First-principles data

NaSn2As2 (space group R-3m), lead dopant on an arsenic site (PbAs), 1 in 14 | LDA | density of states within about 0.4 eV of the Fermi level: 0.275 states/eV per atom
NbTi3C4 (space group Pmmm), silicon dopant on a carbon site (SiC) (site 3 of 3), 1 in 16 | r²SCAN | density of states within about 0.4 eV of the Fermi level: 0.259 states/eV per atom
TiSnSe4 (space group P-3m1), neutral titanium monovacancy (VTi), 24-atom cell | LDA | density of states within about 0.4 eV of the Fermi level: 0.321 states/eV per atom
PtSe2, bismuth dopant on a platinum site (BiPt) in a sheet, 8.33% Bi | PBEsol | density of states within about 0.4 eV of the Fermi level: 0.094 states/eV per atom